Computed values

According to OFR2, neutral antisite Ta on the Nb sublattice (site 2 of 3) in Nb6Ta (#139) (supercell size: 35 atoms, chemical potential limit: Ta-rich) (remark: doubtful: it includes the strain energy of another functional's geometry) has an energy of formation of -0.01 eV. At the HSE06 level, a neutral S vacancy defect in Sn2Pb2SSe3 (#166) (32-atom cell, chemical potentials of the pure elements) (remark: doubtful: it includes the strain energy of another functional's geometry) shows an energy of formation of 2.24 eV. According to HSE06, a neutral Sr vacancy defect in Au4ScMg2Sr (#166) (32-atom cell, chemical potentials of the pure elements) (remark: doubtful: it includes the strain energy of another functional's geometry) has an energy of formation of 3.13 eV. According to r²SCAN+rVV10, a neutral Ni interstitial in MnNi5P (P4/mmm) (28-atom cell, from the pure elements) (remark: doubtful) has an energy of formation of 0.98 eV. At the HSE06 level, a neutral interstitial H atom in Ga9Zn3Sr (#2) (26-atom cell, chemical potentials of the pure elements) (remark: doubtful: it includes the strain energy of another functional's geometry) shows an energy of formation of 0.46 eV. According to rVV10, a neutral S vacancy defect (site 8 of 8) in NbMo2VS8 (#8) (24-atom cell, chemical potentials of the pure elements) has an energy of formation of 2.32 eV. At the MACE-MPA-0 (machine-learned potential) level, a neutral Rh vacancy defect in Ni2RhHf (#123) (32-atom cell, chemical potentials of the pure elements) shows an energy of formation of 2.23 eV. At the r²SCAN+D3(BJ)-ATM+SOC level, a neutral As vacancy defect (site 1 of 3) in Al4Ga4PAs7 (#146) (32-atom cell, chemical potentials of the pure elements) (remark: doubtful: it includes the strain energy of another functional's geometry) shows an energy of formation of 2.89 eV. According to GGA-PBEsol, a neutral As self-interstitial in RuMgAs (#62) (24-atom cell, chemical potentials of the pure elements) has an energy of formation of 2.79 eV. At the MACE-MPA-0+D3(BJ) (machine-learned potential) level, a neutral Ag self-interstitial in ZrAgKF6 (#149) (27-atom cell, chemical potentials of the pure elements) shows an energy of formation of 1.84 eV. At the r²SCAN level, a neutral S vacancy defect (4-fold site) in AuV2S4 (#44) (35-atom cell, chemical potentials of the pure elements) (remark: doubtful) shows an energy of formation of 1.90 eV. According to r²SCAN, a neutral Co vacancy defect (site 1 of 3) in AgNi3Co4 (#115) (32-atom cell, chemical potentials of the pure elements) has an energy of formation of 1.61 eV. According to HSE06, neutral antisite Sn on the Au sublattice (next to 5 In and 3 Sb) in Sn3In3Au4Sb2 (#8) (36-atom cell, chemical potentials of the pure elements) (remark: doubtful: it includes the strain energy of another functional's geometry) has an energy of formation of 1.43 eV. At the r²SCAN level, a neutral Ga-on-Al antisite (next to 4 Ag, 7 Al and 1 Ga) in Ag2GaAl6 (C2/m) (27-atom cell, from the pure elements) shows an energy of formation of 0.06 eV. At the GGA-PBEsol level, a neutral Y vacancy defect in In2Y6O (#225) (36-atom cell, chemical potentials of the pure elements) (remark: doubtful) shows an energy of formation of 1.52 eV. At the GGA-PBEsol level, a neutral Se vacancy defect (next to 3 Ba and 3 La) in La2BaSe3 (#164) (24-atom cell, chemical potentials of the pure elements) shows an energy of formation of 4.62 eV.